First-principles data

Pt diffusion along the coincident-site Rh(111)/SiO2(0001) heterointerface (O-terminated α-quartz SiO2), matched at 13:4 surface cells, rotated by 13.9°, SiO2 strained by -1.5% and -1.5%
functional: DFT-PBEsol
remark: the same calculation in r2SCAN missed its lab check; an idealized interface
Em of the substitutional Pt–Rh vacancy pair along [-101]: 2.22 eV
Em of the substitutional Pt–Rh vacancy pair along [1-21]: 2.22 eV
energy barrier for Pt interstitial or interstitialcy migration along [-101]: 2.61 eV
energy barrier for Pt interstitial or interstitialcy migration along [1-21]: 2.61 eV